Calculated properties

| Crystal | System | Functional | min. d(N–Y), adsorbate N to surface Y [angstrom] | min. d(H–Y), adsorbate H to surface Y [angstrom] | min. d(Si–O), adsorbate Si to surface O [angstrom] | Largest Δr(Si–H) upon adsorption [angstrom] | Largest Δr(Si–N) upon adsorption [angstrom] | Largest Δr(C–N) upon adsorption [angstrom] |
|---|---|---|---|---|---|---|---|---|
| SiH3(NMe2) adsorbed on hydroxylated bixbyite Y2O3(111), with 3.1 bridging OH per nm² | coverage 0.52 per nm², intact | r2SCAN+rVV10 | 2.79 | 2.29 | 1.68 | 0.123 | 0.100 | 0.012 |